According to DFT (PBEsol), rhombohedral Ti2Co3Pt3 (R-3m, No. 166) has a calculated E_gap of 0.0 eV.
At the hybrid DFT (HSE06) level, a substitutional Al impurity at the Pb site (Al_Pb) (site 1 of 2) in monoclinic MgPb2SnTe4 (P2/m, No. 10) (1 of 8 replaced) (remark: doubtful: a missing or small moment may come from starting with too little spin, or none) shows a calculated widest DOS gap near the Fermi level E_F of 0.205 eV, a calculated E_gap (HOMO-LUMO) of 0.000 eV, a total spin magnetic moment of the cell of 0.000 μ_B and a largest local magnetic moment (spin contribution) of 0.000 μ_B.
According to r2SCAN+rVV10, ZrMoSeTe3 (P3m1) has a cell parameter a of 3.678 angstrom and a c-axis length of 13.84 angstrom.
At the WC level, monoclinic In2Al(001) surface (C2/c, No. 15) (13.3 Å thick film) shows a D(E) averaged from about 0.2 eV below to about 0.2 eV above E_F of 0.470 states/eV per atom.
According to DFT (r2SCAN), a substitutional As impurity at the P site (As_P) in a sheet of RhPCl2 (1 of 9 replaced) has a substitutional energy of 0.6 eV.
According to BEEF-vdW, a substitutional La impurity at the Sr site (La_Sr) in tetragonal SrY3Zn4 (P4/mmm, No. 123) (1 of 4 replaced) (remark: doubtful: it includes the strain energy of another functional's geometry) has a substitutional energy of -0.4 eV.
At the hybrid DFT (HSE06) level, orthorhombic Ba3Sr3Mg2(100) surface (Immm, No. 71) (8.9 Å thick film) shows a calculated E_gap of 0.0 eV.
At the DFT-LDA level, rhombohedral Cs2InBiI6(10-10) surface (R-3, No. 148) (7.7 Å thick film) shows an electron affinity of 4.2 eV.
At the hybrid DFT (HSE06) level, hexagonal Mg4IrPtAl2(11-20) surface (P-6m2, No. 187) (4.3 Å thick film) shows a D(E) averaged from about 0.2 eV below to about 0.2 eV above E_F of 0.493 states/eV per atom.
According to hybrid DFT (HSE06), S substituting for Se in ScAgSe2 (P-421m) (1 in 16) has a calculated widest DOS gap near the Fermi level E_F of 1.390 eV and a calculated E_gap (HOMO-LUMO) of 1.390 eV.
According to DFT (r2SCAN), a substitutional Y impurity at the Ba site (Y_Ba) in cubic Ba2NbIrO6 (Fm-3m, No. 225) (1 of 6 replaced) has a substitutional energy of 1.2 eV.
At the DFT (PBEsol) level, hexagonal ErAuSn(10-10) surface (P63mc, No. 186) (4.0 Å thick film) shows a total magnetic moment per atom of 0.8 μB per atom.
At the hybrid DFT (HSE06) level, tetragonal GaMoO4F(001) surface (P4/nmm, No. 129) (8.0 Å thick film) shows a surface energy σ of 0.2 J m⁻².
At the DFT (PBEsol) level, CsKPb2Br6 (Amm2) shows a m_e* of 0.58 m_e.
According to DFT (r2SCAN), triclinic RuAgO4(010) surface (P-1, No. 2) (4.8 Å thick film) has a D(E) averaged from about 0.2 eV below to about 0.2 eV above E_F of 0.214 states/eV per atom.
According to HSEsol, tetragonal Zr4NbZn5(110) surface (P4/mmm, No. 123) (4.8 Å thick film) has a D(E) averaged from about 0.2 eV below to about 0.2 eV above E_F of 0.785 states/eV per atom.
At the DFT (PBEsol) level, a neutral Ti interstitial in Ti2Se3 (P21/m) (30-atom cell) shows a D(E) averaged from about 0.4 eV below to about 0.4 eV above E_F of 0.700 states/eV per atom.
According to hybrid DFT (HSE06), tetragonal Li4OBr2(100) surface (I4/mmm, No. 139) (9.7 Å thick film) has an average nearest-neighbor distance of 2.130 angstrom, a z_max − z_min of the slab's atomic positions of 7.948 angstrom and a separation of the closest pair of atoms of 1.856 angstrom.
At the DFT (PBEsol) level, the neutral Se vacancy (V_Se) in a sheet of Ga2TeSe (32-atom host supercell) shows a calculated widest DOS gap near the Fermi level E_F of 0.719 eV and a calculated E_gap (HOMO-LUMO) of 0.719 eV.
According to hybrid DFT (HSE06), a (100) thin film of SrAuBi2 (~7 Å thick, indexed on the ordered crystal's axes) has a work function φ of 3.4 eV.
According to hybrid DFT (HSE06), a substitutional Si impurity at the Ge site (Si_Ge) (8-fold site) in trigonal Pd25Ge9 (P-3, No. 147) (1 of 9 replaced) has a D(E) averaged from about 0.4 eV below to about 0.4 eV above E_F of 0.326 states/eV per atom.
At the DFT-LDA level, rhombohedral InGa2B2P5(11-20) surface (R3m, No. 160) (5.4 Å thick film) (remark: doubtful: it includes the strain energy of another functional's geometry) shows a surface energy σ of 0.6 J m⁻².
According to rVV10, a 2D sheet of monoclinic HfSSe (C2/m, No. 12) (2-layer) has a m_e* of 0.36 m_e.
At the DFT (PBEsol) level, a substitutional Zr impurity at the Gd site (Zr_Gd) in tetragonal GdVO4 (gadolinium orthovanadate) (I41/amd, No. 141) (1 of 6 replaced) shows a cell parameter a of 7.120 angstrom, a c-axis length of 6.258 angstrom, a doped-site bond distance d_avg, averaged over the 8 nearest neighbours of 2.248 angstrom and a ΔV_atom/V_atom of -2.411 %.